Compound; Space group; Method; Result; observed
monoclinic Mg2 Ni1 O6 Sb1; #11; r²SCAN+U; magnetization 0.12 T; -
hexagonal Ba1 N7 Si4 Yb1; #186; r²SCAN; magnetization 0.076 T; -
trigonal Br2 Eu1; #164; r²SCAN+rVV10; magnetization 0.77 T; -
monoclinic Cr1 Mn1 O4; #13; r²SCAN+U; "magnetization 1.05 T; spin polarization ratio at the Fermi level 100 %"; Mn0.5Cr0.5O2 (alloy, orthorhombically distorted rutile, CaCl2 type, Pnnm): saturation moment per atom = 0.107 μB
FeCo4Ni8; C2/m; r²SCAN; "magnetization 1.33 T; spin polarization ratio at the Fermi level -67 %"; -
trigonal Ag1 Cl6 Np1 Rb1; #163; r²SCAN+rVV10; magnetization 0.12 T; -
Sc4RuIn; C2/c; r²SCAN; "magnetization 0.075 T; spin polarization ratio at the Fermi level 11 %"; -
orthorhombic Fe2 Mg1 Y6; #71; r²SCAN; "magnetization 0.10 T; spin polarization ratio at the Fermi level -20 %"; -
monoclinic Cl6 Li1 Mo1 Rb1; #5; r²SCAN+U+rVV10; magnetization 0.091 T; -
orthorhombic Ni14 Pt1 Zn1; #38; r²SCAN; "magnetization 0.65 T; spin polarization ratio at the Fermi level -69 %"; -
Mn3CrO8; R-3m; r²SCAN+U+rVV10; magnetization 1.02 T; -
Sc4ZrIn; Pmmm; r²SCAN; "magnetization 0.081 T; spin polarization ratio at the Fermi level 33 %"; -
monoclinic Bi2 P1 S1 Sr6; #14; r²SCAN+rVV10; "magnetization 0.032 T; spin polarization ratio at the Fermi level 92 %"; -
tetragonal Ga1 Pd14 V1; #123; r²SCAN; "magnetization 0.042 T; spin polarization ratio at the Fermi level 29 %"; -
tetragonal Ce1 N2 Pa1 Te1; #107; r²SCAN; magnetization 0.11 T; -
Rb2LaPuSe4; P2/m; r²SCAN+rVV10; magnetization 0.22 T; -